First-principles data

Task: estimate the HSEsol result for triclinic Ag$_{15}$Al$_{16}$InS$_{8}$Se$_{24}$ in P1.
Answer: theoretical energy gap 1.41 eV

Task: estimate the r²SCAN+rVV10 result for InSn2Te2I in Cmcm.
Answer: ΔH$_{f}$ -0.33 eV/atom

Task: estimate the HSE06 result for orthorhombic O$_{8}$S$_{2}$Si in Pnnm.
Answer: n-type Fermi surface complexity factor N$_{v}$*K* from HSE06 1, smallest principal electron effective mass (HSE06) 0.35 m_0, m$_{e}$* (HSE06, heaviest direction) 0.64 m_0, HSE06 minimum direct CB1–CB2 splitting near the CBM 2.66 eV, assured Fermi surface complexity factor for electrons from HSE06 1 and assured HSE06 electron DOS effective mass 0.48 m_0

Task: estimate the r2SCAN result for zinc-blende LiF in F-43m.
Answer: theoretical density 2.18 g/cc, energy relative to competing phases 44 meV per atom and cohesive energy 4.36 eV/atom
Experimentally, LiF (Fm-3m) has a cohesive energy of 199 kcal/mol. Experimentally, LiF (rock salt, Fm-3m) has a density of 2.639 g/cm³ (X-ray).

Q: What does PBEsol give for orthorhombic AgBa$_{4}$Cu$_{5}$ in Amm2?
A: The theoretical density is 5.93 g/cc, the energy relative to competing phases is 68 meV per atom and the Fermi-level density of states is 0.63 per eV per atom.

Q: What does r2SCAN give for U4Tc7Ge6 in Im-3m?
A: The largest atomic magnetic moment is 1.18 μB, the magnetization is 0.11 T, the modulus of the electron spin polarization P(E$_{F}$) is 31 % and the energy gain of the FM state over the most stable alternative spin configuration is 18 meV per magnetic atom.

Q: What does r2SCAN give for tetragonal Ba$_{5}$Ga$_{2}$O$_{5}$Pt$_{2}$ in I4/mmm?
A: The magnetic moment per atom is 0.00 μB per atom.

Task: estimate the HSE06 result for orthorhombic In$_{2}$RaTe$_{4}$ in Cccm.
Answer: theoretical energy gap 1.92 eV